Compound & Space group & Case & Theory & Remark & E$_{surf}$ [J/m²] \\
\hline
Mg$_{2}$BaP$_{2}$O$_{8}$ & P$\bar{3}$ & (10$\bar{1}$1)-oriented surface, film thickness 8.0 Å & SevenNet-0 (machine-learned potential) & - & 0.42 \\
Ga$_{4}$Ti$_{2}$Ca & I4/mmm & (1 0 0)-oriented surface, film thickness 6.8 Å & LDA & doubtful: it includes the strain energy of another functional's geometry & 1.66 \\
In2Ga2AlN5 & C2 & (100) surface, 7.4 Å film & PET-OMat-S (machine-learned potential) & - & 2.16 \\
AgPd$_{5}$ & Cmmm & (0 1 0)-oriented surface, film thickness 17.6 Å & HSE06 & doubtful: it includes the strain energy of another functional's geometry & 1.46 \\